DFT results

We ran DFT-r2SCAN on the point defect V_Al⁰ in W₅MoAl₂ (P4̄m2) (periodic cell with 32 atoms) and found that its density of states within about 0.4 eV of the Fermi level is 0.353 states/eV per atom.
We ran DFT-r2SCAN on P substituting for N in La6Sn2NO (Fm-3m) (1 in 4) and found that its density of states within about 0.4 eV of the Fermi level is 0.772 states/eV per atom.